Computed values

When a sheet of MoSSe (Pmmn) (4 layers) is calculated with HSE06+D3, the IP is 5.58 eV.

We ran DFT-r2SCAN on V substituting for Ti in CdTiO3 (Pmc21) (1 in 8) and found that its unit cell dimension a is 7.609 Å, its unit-cell edge length b is 5.319 Å, its lattice constant c is 5.427 Å, its average distance from the impurity site to the 6 nearest atoms is 1.953 Å and its change in cell volume per atom is -0.333 %.

We ran DFT-PBEsol on CaRhCoP$_2$ (I-4m2, No. 119) (remark: without LO-TO splitting) and found that its maximum zone-center phonon frequency (no LO-TO splitting) is 375 cm^-1.

We ran HISS+SOC on the (110) surface plane of GaAl$_2$P$_3$ (Cmc2$_1$, No. 36) (7.6 Å thin film) (remark: doubtful: it includes the strain energy of another functional's geometry) and found that its surface energy per unit area is 0.94 J/m².

We ran r²SCAN+SOC on Lu$_2$TlF$_7$ (Cmmm, No. 65) (remark: doubtful) and found that its hole conductivity effective mass (directional harmonic mean) is 9.218 m_0.

When the $\mathrm{Lu_{i}}^{×}$ defect in Ca$_3$Lu$_4$O$_9$ (R3, No. 146) (32-atom cell, chemical potentials of the pure elements) is calculated with r²SCAN+rVV10 (remark: doubtful: it includes the strain energy of another functional's geometry), the formation energy is 1.76 eV.

We ran DFT-r2SCAN on the $\mathrm{Sc_{Y}}$ defect (next to 12 Cu, 1 Ga and 3 Y) in Y$_3$Cu$_8$Ga (Cm, No. 8) (1-in-9 replacement) and found that its unit cell dimension a is 8.812 Å, its unit-cell edge length b is 5.090 Å, its lattice constant c is 8.889 Å, its average distance from the impurity site to the 16 nearest atoms is 3.016 Å and its change in cell volume per atom is -0.977 %.

When the (010) surface plane of Y$_6$BSe$_3$S$_2$ (C2/m, No. 12) (11.7 Å thin film) is calculated with MVS, the vacuum work function is 2.33 eV.

When the $\mathrm{V_{Ni}}^{×}$ defect in Hf$_2$NiAl$_3$ (R-3m, No. 166) (24-atom host supercell) is calculated with LAK, the density of states within about 0.4 eV of the Fermi energy is 0.724 states/eV per atom.

When the $\mathrm{V_{Al}}^{×}$ defect (site 3 of 9) in InAl$_9$Sb$_{10}$ (P1, No. 1) (40-atom cell, chemical potentials of the pure elements) is calculated with PET-OMat-S (machine-learned potential), the formation energy is 2.32 eV.

We ran MS2 on HfTe$_2$ (hafnium(IV) telluride) (R-3m, No. 166) and found that its density of states within about 0.2 eV of the Fermi energy is 0.238 states/eV per atom and its avg. Fermi velocity v$_F$ is 4.519 10⁵ m/s.

When the (100) surface plane of HfMoN$_2$ (Pnma, No. 62) (8.1 Å thin film) is calculated with DFT-r2SCAN (remark: doubtful: the cell's symmetry or starting geometry may have kept it from a lower structure), the surface energy per unit area is 3.23 J/m².

We ran DFT (LDA) on the (0001) surface plane of Ba$_3$IrC$_3$N$_3$ (P6$_3$/m, No. 176) (11.4 Å thin film) and found that its electron affinity is 1.29 eV.

When AuZn (P2$_1$3, No. 198) is calculated with vdW-DF3-opt1, the density of states within about 0.4 eV of the Fermi energy is 0.242 states/eV per atom.

We ran HISS on the $\mathrm{Fe_{Ni}}$ defect in V$_2$NiSi$_2$ (C2/m, No. 12) (1-in-6 replacement) (remark: doubtful: the cell isn't fully relaxed) and found that its density of states within about 0.4 eV of the Fermi energy is 0.340 states/eV per atom.

When Ni$_5$CuAl$_4$ (P4/mmm, No. 123) is calculated with optPBE-vdW, the theoretical E$_{gap}$ is 0.00 eV.

We ran DFT-PBEsol on Si substituting for Bi (next to 8 Bi and 4 Ca) in CaLaBi6 (P4/mmm) (1 in 24) (remark: doubtful) and found that its substitutional energy is 1.08 eV.

We ran DFT-HSE06 on the (110) surface plane of YbHg (Pm-3m, No. 221) (15.6 Å thin film) (remark: doubtful) and found that its density of states within about 0.2 eV of the Fermi energy is 0.557 states/eV per atom.

When the (100) surface plane of YSc$_4$AlN$_6$ (C2/m, No. 12) (9.5 Å thin film) is calculated with DFT-PBEsol (remark: doubtful: the cell's symmetry or starting geometry may have kept it from a lower structure), the theoretical direct gap E$_g$,dir is 0.342 eV.

When a neutral P interstitial in In7GaP7Sb (Cm) (32-atom cell, from the pure elements) is calculated with DFT-HSE06 (remark: doubtful: it includes the strain energy of another functional's geometry), the formation energy is 2.69 eV.

When the (100) surface plane of Pb$_2$CdS$_3$ (Imm2, No. 44) (8.4 Å thin film) is calculated with DFT (LDA) (remark: doubtful: it includes the strain energy of another functional's geometry), the surface energy per unit area is 0.48 J/m².

When the $\mathrm{H_{O}}$ defect (next to 1 Cu) in Ca$_2$CuO$_3$ (dicalcium cuprate) (Immm, No. 71) (with 3.7% hydrogen) is calculated with DFT-r2SCAN, the unit cell dimension a is 3.244 Å, the unit-cell edge length b is 3.806 Å, the lattice constant c is 12.09 Å, the average distance from the impurity site to its closest neighbour is 1.708 Å and the change in cell volume per atom is 0.410 %.

We ran DFT-HSE06 on the $\mathrm{V_{Hf}}^{×}$ defect in Hf$_4$TiCN$_4$ (I4/m, No. 87) (30-atom cell, chemical potentials of the pure elements) (remark: doubtful: it includes the strain energy of another functional's geometry) and found that its formation energy is 2.79 eV.

When the $\mathrm{In_{Mg}}^{×}$ defect (site 1 of 2) in BaMg$_4$In$_8$ (C2/m, No. 12) (26-atom host supercell) is calculated with DFT-PBEsol, the mean radial displacement of the defect's first coordination shell (positive outward) is 0.036 Å and the max. displacement of host atoms is 0.061 Å.

When the $\mathrm{Nb_{Co}}^{×}$ defect in NbRhCo$_4$ (F-43m, No. 216) (24-atom host supercell) is calculated with PBEsol+DMFT, the maximum dynamically screened moment of a d shell in the paramagnetic state is 0.656 Bohr magnetons and the max. instantaneous d moment is 1.748 Bohr magnetons.

We ran MACE-MPA-0 (machine-learned potential) on the (10-10) surface plane of Ru$_3$Ir$_2$Co (P-3m1, No. 164) (9.2 Å thin film) and found that its surface energy per unit area is 2.68 J/m².

We ran AM05 on Mn$_{11}$Si$_5$ (Pm-3m, No. 221) (remark: doubtful) and found that its density of states within about 0.4 eV of the Fermi energy is 1.024 states/eV per atom, its spin polarization near E$_F$ is 53.79 % and its max. atomic spin moment m$_s$ is 2.218 Bohr magnetons.

We ran r²SCAN+rVV10 on TiNi$_3$Zn$_2$ (P-3m1, No. 164) and found that its density of states within about 0.4 eV of the Fermi energy is 0.657 states/eV per atom.

We ran PBEsol+DMFT on the $\mathrm{V_{Mo}}^{×}$ defect (site 1 of 3) in Mo$_3$MnGa$_2$C$_2$ (P3m1, No. 156) (32-atom host supercell) and found that its maximum dynamically screened moment of a d shell in the paramagnetic state is 1.976 Bohr magnetons and its max. instantaneous d moment is 2.626 Bohr magnetons.

We ran RS-DDH on hexagonal promethium sesquioxide (remark: 4f levels left out) and found that its theoretical largest E$_g$ near the Fermi energy is 5.720 eV and its theoretical energy of the lowest unoccupied state relative to the highest occupied state is 5.720 eV.

We ran DFT-PBEsol on Nb substituting for Al in Heusler TiCo2Al (Fm-3m) (12.5% Nb) and found that its density of states within about 0.4 eV of the Fermi energy is 0.650 states/eV per atom, its spin polarization near E$_F$ is 31.69 %, its total spin moment per cell is 9.698 Bohr magnetons and its max. atomic spin moment m$_s$ is 0.700 Bohr magnetons.

We ran HSE06+BSE on the (010) surface plane of MgTe (magnesium telluride) (Pmmn, No. 59) (7.0 Å thin film) and found that its binding energy E$_b$ of the lowest-energy direct exciton is 1.211 eV and its lowest dipole-allowed exciton energy is 2.293 eV.